[ensemble Monte Carlo (on r²SCAN's valleys corrected by HSE06)] KCuZrSe3 (Cmcm) (remark: with imaginary phonons left out, with couplings borrowed from higher states, still rising where the simulation ends): maximum drift velocity of electrons = 0.62 10⁷ cm/s
[r2SCAN meta-GGA] LaCoNiAs2 (P4/nmm), (111) surface, no spin: work function = 4.0 eV
[r²SCAN, at 300 K with vibrations] orthorhombic ScPdZn (Cmcm): volume at 300 K with vibrations by r2SCAN = 17.25 Å³ per atom
[r2SCAN meta-GGA] cubic ZnAl5O8 (F-43m): lowest plasma frequency of any direction = 3.04 eV, highest plasma frequency of any direction = 3.04 eV, plasma frequency along a = 3.04 eV, plasma frequency along b = 3.04 eV, plasma frequency along c = 3.04 eV, root-mean-square Fermi velocity = 6.18 10⁵ m/s
[r2SCAN meta-GGA] tetragonal Li2MgSnS4 (I-4): shear modulus = 17 GPa, Young's modulus = 45 GPa
[r²SCAN with the gap of HSE06, with independent particles] Zn3BeSe4 (P-43m): highest principal refractive index at 1310 nm = 2.46
[r²SCAN+U] NaFeF3 (Pnma): shear modulus = 25 GPa, Young's modulus = 68 GPa
[r2SCAN meta-GGA] (10-11) hexagonal BaAgZn surface (P-6m2): surface energy = 0.5 J/m²
[r2SCAN meta-GGA] hexagonal LiC6 (P6/mmm): shear modulus = 126 GPa, Young's modulus = 299 GPa
[r²SCAN+rVV10] rhombohedral Sc3Ni2 (R-3): density = 4.70 g/cm³, energy above competing phases = 40 meV/atom, cohesive energy = 4.83 eV/atom, states at Fermi level = 1.21 per eV per atom
[r2SCAN meta-GGA] tetragonal Ti6C2N (P42/mnm): phonon-limited resistivity at 300 K along the best direction = 21.30 μΩ cm
[r²SCAN, static, by perturbation theory] orthorhombic CdZn2S3 (Cmc21): powder-averaged static d = 6.14 pm/V, largest static d for like polarisations = 12.28 pm/V
[r2SCAN meta-GGA] Mg3Ga3Al (Imm2), (017) surface: surface energy = 0.7 J/m²
[r²SCAN+rVV10] monoclinic Ba2VS4 (P21/m): formation energy = -1.9 eV per atom
[r2SCAN meta-GGA] tetragonal Y2Pd4P3 (I-4m2): volume = 18 Å³ per atom
[G0W0 with spin-orbit coupling] orthorhombic In4Se3 (Pnnm): calculated band gap = 0.8 eV; vs experiment: band gap = 0.65 eV